Computed values

crystal  method  shortest distance across [Å]  interface dipole [eV]
tetragonal YSi$_2$ (001) on a rhombohedral RbLuO$_2$ (0001) substrate  r²SCAN+rVV10  3.55  3.15
Fm-3m Co(110) on P21/c La2SiO5(100)  r²SCAN+rVV10  2.01  2.59
cubic YPt$_3$ (111) on a SiO$_2$ (101) [I$\bar{4}$2d] substrate  r²SCAN+rVV10  2.14  -0.919
cubic TbAs (100) on an InSe (0001) [P6$_3$/mmc] substrate  r²SCAN+rVV10  3.31  -0.233
cubic Pt (110) on a tetragonal Bi$_2$MgO$_6$ (110) substrate  r²SCAN+rVV10  1.95  -1.40
Cmce Ga(001) on I4/mmm K2HgO2(001)  r²SCAN+rVV10  1.94  3.08
Fm-3m Rh2P(110) on Pm-3m RbCaF3(110)  r²SCAN+rVV10  2.27  0.786
Fm-3m Ag(110) on F-43m InP(110)  r²SCAN+rVV10  2.46  -0.573